Simulation summary

formula  symmetry  case  method  remark  result
amorphous InGaZnO4 surface carrying 6.9 × 10¹⁴ OH/cm²  -  band of the Ga-O stretch of O bonded to Ga and Si (mixed with the symmetric Si-O stretch of O bonded to Ga and Si; the lower in wavenumber of 2 such; one mode per cell) at the reacting site after the step O-H* + O-SiMe2(NMe2)* → (O)2SiMe2* + HNMe2 (earlier: SiMe2(NMe2)2 binds at O-H and loses NMe2 as HNMe2), 1.2 nm² surface cell  DFT (PBEsol)  such values missed their lab check in r2SCAN+rVV10; one small patch, and a learned potential made the glass; the product may have lower forms  ν̃_harm 508 cm^-1
a-In-Zn-O (cation ratio In:Zn = 1:2)  -  Zn atom (neighbours O at 2.06, 2.08, 2.10 and 2.12 Å; H at 1.72 Å; nearest metal Zn at 2.93 Å; 1.72 Å from the defect) at an O vacancy with one H 2.9 Å away (charge -1; as H on metal; the missing O was bonded to 4 Zn; the metals nearest to the vacant site are Zn at 1.5 Å, Zn at 1.6 Å, Zn at 1.8 Å, Zn at 2.3 Å and Zn at 3.2 Å)  DFT (r2SCAN)  such values missed their lab check; a learned potential made the glass; it may ionize in a larger cell; metals trap two of the electrons, and in HSE06 such forms are almost never as stable as charge +1  ⁶⁷Zn C_Q -12.2 MHz; quadrupole asymmetry parameter η 0.30
non-crystalline In–Ga–Zn oxide with [In]:[Ga]:[Zn] = 2:3:1  -  Ga atom (bonded to 4 O; 3.52 Å from the defect) at an O vacancy holding one H (charge +1; as H on metal; the missing O was bonded to 2 In and 2 Ga; nearest metals Ga at 1.9 Å, Ga at 2.4 Å, In at 2.4 Å, In at 2.8 Å and In at 3.4 Å)  DFT (r2SCAN)  such values missed their lab check; a learned potential made the glass  ⁷¹Ga C_Q -30.4 MHz; quadrupole asymmetry parameter η 0.37
ZrB2  P6/mmm  Hf migration by the vacancy mechanism, on Zr's site, paired with a vacancy of Zr  optB86b-vdW on r2SCAN geometries  not checked against measurements; may not be converged with the cell's size  E_b(solute–vacancy), with E_b > 0 for attraction 0.03 eV
In3AlAs4  P-43m, no. 215  bismuth atom occupying an aluminum lattice site, atomically ordered alloy  hybrid DFT (HSE06)  -  lowest stable charge state 0.00 e
gaseous MoEtCl4  -  name: tetrachloro(ethyl)molybdenum  binary-encounter-Bethe (BEB) theory on G0W0 levels//ωB97X-D3(BJ)  not checked against measurements  total electron-impact ionization cross section at 10 eV 0.0650 Å²; total electron-impact ionization cross section at 12 eV 0.710 Å²; total electron-impact ionization cross section at 15 eV 3.86 Å²; total electron-impact ionization cross section at 20 eV 9.93 Å²; total electron-impact ionization cross section at 30 eV 17.9 Å²; total electron-impact ionization cross section at 50 eV 24.0 Å²
a-Ga-Zn-O (cation ratio Ga:Zn = 1:1)  -  O atom (bonded to 1 Ga and 2 Zn; 3.08 Å from the defect) at interstitial H (charge -1; as H on metal; nearest metals Zn at 1.7 Å, Zn at 1.7 Å, Zn at 3.2 Å, Ga at 3.3 Å and Ga at 3.3 Å)  LAK on r2SCAN geometries  such values missed their lab check; a learned potential made the glass; usually not the lowest form at this charge  ¹⁷O quadrupolar coupling constant C_Q 4.97 MHz
a single Co adatom on Cu(111) with Zn in a quarter of its top layer  -  -  transition-state theory on PBEsol with r2SCAN+rVV10's prefactor  not checked against measurements; the added element's arrangement is assumed  rate constant k_hop(25 °C) per path, easiest direction 1.6e+09 s⁻¹; rate constant k_hop(100 °C) per path, easiest direction 6.7e+09 s⁻¹; rate constant k_hop(250 °C) per path, easiest direction 3.5e+10 s⁻¹; rate constant k_hop(400 °C) per path, easiest direction 8.8e+10 s⁻¹
thermal ALD of Ir on Ir(111) from Ir(CH2CHCH2)(CO)3, then HI, then H2  -  doses: 10 Pa for 2 s then 100 Pa for 10 s then 100 Pa for 10 s, with 5 s purges  a mean-field microkinetic model on optB88-vdW//rev-vdW-DF2 (worse than guessing on published processes)  this model missed its lab check; the model has no sink for the precursor's carbon, so any that stays limits growth; unlimited, CVD-like growth from an endless supply of gas, with solid C favoured; not yet steady  net number of Ir atoms deposited per unit area per cycle at 100 °C 2.3 atoms/nm²
interstitial Bi atom in amorphous hydrogenated silicon nitride, a-SiN:H, containing 20 at.% H  -  charge state +3, E_F at midgap, averaged over the lowest-energy site of each cell  DFT (r2SCAN)  not checked against measurements; the glass is a bond-switching model; the guest binds to a flaw of the glass in some cells  incorporation energy with respect to bulk Bi 5.58 eV; solution energy relative to an isolated Bi atom 3.30 eV
zircon (ZrSiO4)  -  point defect F_i  DFT (r2SCAN)  this charge state isn't settled  shortest F–Si bond length, q = +2 1.64 angstrom
wurtzite InN  P63mc  As on N's site, neutral, 1e20 defects/cm³, 300 K, relaxation-time approximation  HSE06 (partly with r2SCAN force constants) + T-matrix and Boltzmann transport  the same calculation in r2SCAN missed its lab check  phonon frequency at 50% cumulative lattice thermal conductivity 2.3 THz; phonon mean free path at 50% cumulative thermal conductivity 200 nm
silicon(IV) oxide (SiO2)  P4_12_12  α-cristobalite type, uniaxial-stress tension in the [100] direction, remaining stresses relaxed  DFT (r2SCAN)  -  lowest phonon frequency at 36.7% tensile strain (small-supercell wavevectors, translational modes excluded, negative if imaginary) 2.75 THz
chlorine-on-oxygen substitutional defect in In2O3 (amorphous)  -  O site originally coordinated by four In atoms at 2.09, 2.14, 2.21 and 2.27 Å  hybrid DFT (HSE06)  a learned potential made the glass; not checked against measurements; one site in one model; a lower form of another sort isn't counted  Fermi level, counted upwards from the conduction band minimum, at which the ion takes two electrons and parts into a neutral O vacancy and a distant ion (charge +1) 0.64 eV
cleavage of the Hf-O bond in HfF3-OSi(OH)3 (a model cluster for Hf silicate) by aqueous H3PO4  -  alternative path (not the lowest found) with the incoming ligand adding to the metal first, 3 extra explicit waters, 1 M etchant  LC-ωPBE-D3(BJ)/SMD//B3LYP-D4  this method missed its lab check; the metal has fewer neighbors than in many solids, so may react far more easily than its film; the metal may hold too few waters; ωB97M-V's barriers on metals are below measured ones; forms with a further bridge, which can be much lower, were left out  largest free energy barrier at 25 °C measured from the reactants or any preceding minimum 42.0 kJ/mol
ordered Hf0.5Zr0.5O2  Pc  Al_Hf-La_Zr complex, polar orthorhombic phase, Hf and Zr in alternate (001) planes, charge -2, atom: O with 1 Al at 1.82 Å, 1 Hf at 2.04 Å and 1 La at 2.43 Å, 1.8 Å from the defect  PBEsol ΔSCF on r2SCAN geometries  such values missed their lab check  O 1s BE shift referenced to the same crystallographic site in the pristine host -0.62 eV; O 1s BE shift referenced to the mean over O sites in the pristine host -0.85 eV
non-crystalline In–Ga–Zn oxide with [In]:[Ga]:[Zn] = 3:1:1  -  In atom (bonded to 5 O; to 6 O without the defect; 2.58 Å from the defect) at an O vacancy (charge 0; the missing O was bonded to 4 In; nearest metals In at 1.9 Å, In at 2.3 Å, In at 2.6 Å, In at 2.6 Å and In at 2.8 Å)  LAK on r2SCAN geometries  such values missed their lab check, which had only other elements; a learned potential made the glass; it may ionize in a larger cell  QCC C_Q for In-115 -255 MHz
AlH(CH3)2* → Al(CH3)2* + H* on the Al-terminated RuAl(100) surface with 1.9 PF3/nm² preadsorbed  -  supercell area of 1.07 nm²  harmonic transition-state theory on optB88-vdW//rev-vdW-DF2  the same calculation in rev-vdW-DF2 missed its lab check on clean surfaces' barriers  lg(k_rev/s⁻¹) at 300 °C, site-normalised, unit coverages 9.9; log10(reaction probability per collision from the gas) at 300 °C, site blocking by the layer ignored 0.0
boron monophosphide (BP)  F-43m  Li interstitial at the (111) coherent twin boundary, rotational twin, defect charge q = +1  PBEsol on rescaled r2SCAN geometries (VASP)  not checked against measurements; uncertain by about 0.005 eV from the potential step across the fault  minimum segregation energy over sites in the planar fault, for the side of the polar fault on which the defect has the lower energy, negative if bound to the fault -0.002 eV
the reaction HCOOH* + I* → HCOO* + HI* on Mo(110) precovered with 5.3 I per nm²  -  1.12 nm² cell  rev-vdW-DF2  this method missed its lab check on clean surfaces' barriers; the layer rearranges into a higher form than its reference, and a lower one may exist  E_a relative to separately adsorbed reactants 1.42 eV; E_a,rev (from separately adsorbed products) 0.72 eV; transition-state energy relative to that on the clean surface, both referenced to the gas phase 1.86 eV
O-O-bond-conserving cleavage of the Si-N bond of Si(NHSiH3)2(NH2)-NHSiH3 by anionic HO2⁻ in water (cluster model of silicon nitride)  -  microsolvated by 3 extra waters, 1 mol/L etchant, associative route  r2SCAN-D4/SMD//B3LYP-D4  this method missed its lab check; the change with temperature is unreliable; ωB97M-V's Si-N barriers are far below those from measured etch rates  lg(k/s⁻¹) per bond from Eyring theory at 80 °C and c(etchant) = 1 mol/L 4.6
a-In-Ga-O (cation ratio In:Ga = 2:1)  -  O atom (bonded to 2 In and 1 Ga at 1.85 to 2.15 Å), sample 5, generated by quenching, no defect introduced  HSE06 on r2SCAN geometries  such values missed their lab check; a learned potential made the glass  ¹⁷O quadrupolar coupling constant C_Q 6.25 MHz
initially bare Rh(111), after adsorbing 4.0 S per nm²  -  removal of one surface atom as Rh(g), 0.75 nm² cell  rev-vdW-DF2//r2SCAN+rVV10  not checked against measurements; an upper bound; r2SCAN+rVV10's magnetism here may be an artefact  lowest-energy removal cost among the sites examined, any ligands taken off the surface 7.70 eV
solid Y(thd)3(C7H10N2) (C7H10N2 has SMILES CN(C)c1ccncc1)  -  molecular crystal, space group P21, 2 formula units per primitive cell, hypothetical crystal structure derived from that of the Tb analogue  r2SCAN+rVV10//rev-vdW-DF2  the same calculation in rev-vdW-DF2 missed its lab check on differences between like compounds  electronic energy change on sublimation (no vibrational terms) 222.1 kJ/mol; sublimation enthalpy at 298 K from the static energy with a −2RT correction 217.2 kJ/mol
SiH2I2(ads) → SiHI2(ads) + H(ads) on iPr-amd-precovered (1.3 nm⁻²) Ni/Si-terminated NiSi(111)  -  1.54 nm² cell, iPr-amd: N,N'-diisopropylacetamidinate  rev-vdW-DF2  this method missed its lab check on clean surfaces' barriers  E_a,rev (from separately adsorbed products) 1.29 eV
amorphous In-Zn oxide (In:Zn = 5:1)  -  O atom (bonded to 3 In at 2.07 to 2.15 Å), defect-free, quenched sample 6  HSE06 on r2SCAN geometries  such values missed their lab check; a learned potential made the glass  ¹⁷O quadrupolar coupling constant C_Q 4.44 MHz
a-In-Ga-O (cation ratio In:Ga = 3:1)  -  In atom (bonded to 6 O; to 7 O without the defect; 2.59 Å from the defect) at an O vacancy (charge +2; the missing O was bonded to 2 In and 2 Ga; nearest metals Ga at 2.0 Å, Ga at 2.1 Å, In at 2.6 Å, In at 2.7 Å and In at 3.6 Å)  DFT (r2SCAN)  such values missed their lab check, which had only other elements; a learned potential made the glass  QCC C_Q for In-115 206 MHz; quadrupole asymmetry parameter η 0.47
Al_Si at the coincidence-site interface between C54 TiSi2(001) and bcc-Ta(110)  -  substituting for Si 0.9 Å from the interface plane, one solute atom per 1.18 nm², matched at 6:15 surface cells, rotated by 10.7°, Ta strained by 1.6% and 0.2%, with a the shortest axis and c the longest  DFT (r2SCAN)  not checked against measurements; an idealized interface, with no sites tried inside the Ta  E_seg vs. substitutional solute in bulk TiSi2 (E_seg < 0: segregation favored) -0.37 eV
ordered Ga0.25Al0.75P  P-43m  point defect Cu_Ga, ordered alloy  hybrid DFT (HSE06)  this method missed its lab check on levels  luminescence band width at 300 K for capture of a hole by the defect with charge -2 0.25 eV
zinc-blende ZnS  F-43m  point defect Cl_i  hybrid DFT (HSE06)  a lower state may be missing; the host's gap may be too narrow; this method missed its lab check  trap level E_t − E_v (−1/+1) 1.79 eV; trap depth E_c − E_t (−1/+1) 1.58 eV
transition state for inward diffusion of F at CoAl(110) with mixed Al/Co termination  -  the most weakly bound atom of an adsorbed layer of 10.3 F atoms/nm² (7 per cell), with the others left on the surface, between its most stable site on the surface and that 2.15 to 4.3 Å deep  rev-vdW-DF2  the saddle leads to a state with another adatom moved  lower transverse-mode frequency of fluorine in the rigid-lattice approximation 311 cm^-1; ν_⊥(F) (higher of two modes perpendicular to the path, fixed host) 587 cm^-1
non-crystalline In–Ga–Zn oxide with [In]:[Ga]:[Zn] = 3:2:1  -  In atom (bonded to 6 O; 3.87 Å from the defect) at an O vacancy with one H 6.8 Å away (charge +1; as H on metal; the missing O was bonded to 2 In, 1 Ga and 1 Zn; the metals nearest to the vacant site are Zn at 1.9 Å, In at 1.9 Å, Ga at 2.3 Å, In at 2.5 Å and In at 3.4 Å)  DFT (r2SCAN)  not checked against measurements; a learned potential made the glass; includes a lasting rearrangement of the glass; without the cell's charged background, about 0.2 eV higher per unit of positive charge; with the core hole its sign may differ  initial-state contribution to the In 1s binding energy shift from the average over In atoms in the defect-free film -0.02 eV; In 1s binding energy shift without final-state effects, relative to the same atom in the absence of the defect -0.10 eV